DFT results

formula	space group	system	method	ΔE relative to the R3m ordered structure (0% unlike pairs) [meV atom⁻¹]
ordered Mg0.4Hg0.2Zn0.4Te	R3m	R3m ordering, 25% unlike pairs	SevenNet-l3i5 (machine-learned potential)	-0.188